Rb2AgTlF6 (C2/m), +1% uniaxial strain along [100] by r2SCAN meta-GGA => volume 18.2 A^3/atom
Ag1 Au6 Pt1 (#139) by DFT (PBEsol) => volume 16.6 A^3/atom
Ba2PtCoSb2 (P-6m2) by HSEsol (remark: doubtful) => volume 29.0 A^3/atom
Fe1 Mn2 Pt9 (#164) by r2SCAN meta-GGA => volume 14.9 A^3/atom